When Ba2Sr3Pd (#71) is calculated with PET-OMAD-S (machine-learned potential), the compression modulus is 13 GPa.

When TiGeSi (#43) is calculated with DFT (r2SCAN), the average volume per atom is 15 A^3/atom.

We ran DFT (PBEsol) on ordered Mg0.25Zn0.75O (#65) and found that its average volume per atom is 10 A^3/atom.

We ran HSE03 on Si3CSn2 (#44) ((100) biaxial strain, ε = -0.75%) and found that its calculated energy band gap is 0.0 eV.

When Ag2CuAl (#47) is calculated with MACE-MPA-0 (machine-learned potential), the formation energy is 0.0 eV per atom.

When ordered Mg0.5Cd0.5S (#115) ((001) biaxial strain, ε = -1.2%) is calculated with DFT (r2SCAN), the strain perpendicular to the (001) plane is 1.738 %.

When BaLa2Ga3 (#123) is calculated with DFT (r2SCAN) (remark: without LO-TO splitting), the highest optical phonon frequency at Γ is 123 1/cm.

When LuIrSi3 (#107) is calculated with hybrid DFT (HSE06), the density of electronic states g(E) within roughly 0.2 eV on either side of the Fermi level is 0.193 states/eV per atom.